Simulation summary

Calculations on a surface Ru atom (bonded to 2 H, 6 Al and 4 Ru; 0.1 Å above the adsorbate-free surface's top heavy atom) beside intact adsorbed H2 on bare RuAl(110) (coverage 1.00 per nm²) with PBEsol ΔSCF on r2SCAN+rVV10 geometries (remark: its lab check passed, but had no case like this; partly dissociated, with a bond stretched by over 18%) yield a Ru 3d5/2 CLS relative to the substrate component of 0.31 eV.